DFT results

Task: estimate the HSE06+SOC result for hole transport in Ba3Rh(CN)3 in P63/m, hexagonal.
Answer: thermoelectric power at room temperature and a carrier density of 1e+18 cm⁻³ 684 μV K⁻¹, thermoelectric power at room temperature and a carrier density of 1e+19 cm⁻³ 486 μV K⁻¹, thermoelectric power at room temperature and a carrier density of 1e+20 cm⁻³ 288 μV K⁻¹ and thermoelectric power at room temperature and a carrier density of 1e+21 cm⁻³ 91 μV K⁻¹

Q: What does HSE06+SOC give for hole transport in SrBiGaO5 in C2/c, monoclinic?
A: The thermoelectric power at room temperature and a carrier density of 1e+18 cm⁻³ is 682 μV K⁻¹, the thermoelectric power at room temperature and a carrier density of 1e+19 cm⁻³ is 484 μV K⁻¹, the thermoelectric power at room temperature and a carrier density of 1e+20 cm⁻³ is 286 μV K⁻¹ and the thermoelectric power at room temperature and a carrier density of 1e+21 cm⁻³ is 98 μV K⁻¹.

Q: What does r²SCAN give for VMo3 in Fm-3m, cubic?
A: The square root of the per-axis mean-square displacement (MSD) of V at 0 K is 0.038 Å and the square root of the per-axis mean-square displacement (MSD) of Mo at 0 K is 0.031 Å.

Q: What does HSE give for the Nb(3d5/2) photoemission peak of NbVO4 in I41md, tetragonal?
A: The binding energy relative to the valence band maximum is 204.43 eV.

Task: estimate the HSE06+SOC result for Cs2Ni3Se4 in Fmmm.
Answer: intrinsic a-axis thermopower at 900 K 116 μV K⁻¹, undoped b-axis Seebeck coefficient at 900 K 354 μV K⁻¹ and Seebeck coefficient Sc of the undoped material at 900 K -1227 μV K⁻¹

Q: What does r2SCAN+SOC give for conduction electrons in Na2CdSnS4 in I-4, tetragonal?
A: The thermoelectric power at 600 K and a carrier density of 1e+18 cm⁻³ is -444 μV K⁻¹, the thermoelectric power at 600 K and a carrier density of 1e+19 cm⁻³ is -251 μV K⁻¹ and the thermoelectric power at 600 K and a carrier density of 1e+20 cm⁻³ is -93 μV K⁻¹.

Task: estimate the r2SCAN+SOC result for hole transport in Tl2HgGeTe4 in I-42m, tetragonal (remark: The undoped crystal's own electrons and holes change the coefficient by 10 μV/K or more up to 10¹⁹ per cm³ at 300 K, up to 10²⁰ at 600 K and up to 10²⁰ at 900 K, and the second set's often at heavier doping and lower temperature too. Those values, of which some even have their sign reversed, hang on the gap, and on giving electrons and holes the same relaxation time. r2SCAN usually makes a gap too narrow. HSE06 gives these bands a gap of 0.32 eV).
Answer: thermoelectric power at 900 K and a carrier density of 1e+18 cm⁻³ -128 μV K⁻¹, thermoelectric power at 900 K and a carrier density of 1e+19 cm⁻³ -104 μV K⁻¹, thermoelectric power at 900 K and a carrier density of 1e+20 cm⁻³ 103 μV K⁻¹ and thermoelectric power at 900 K and a carrier density of 1e+21 cm⁻³ 104 μV K⁻¹

Q: What does r²SCAN give for MAX-phase Ti2GaC (temp. 300 K) (remark: metallic, and in good metals electrons carry most of the heat; the lattice part leaves out scattering by electrons, so may be too high)?
A: The electron thermal conductivity ke at room temperature (WF law) is 50 W m⁻¹ K⁻¹, the phononic part of the thermal conductivity is 16 W m⁻¹ K⁻¹, the κ_lat without phonon-isotope scattering is 17 W m⁻¹ K⁻¹, the polycrystalline lattice thermal conductivity (100 nm grain size) is 8.3 W m⁻¹ K⁻¹, the thermal diffusivity due to phonons is 6.7 mm²/s, the isochoric heat capacity Cv is 2.42 MJ/(m³ K) and the mode-heat-capacity-weighted average anharmonic linewidth as a percentage of frequency is 1.1.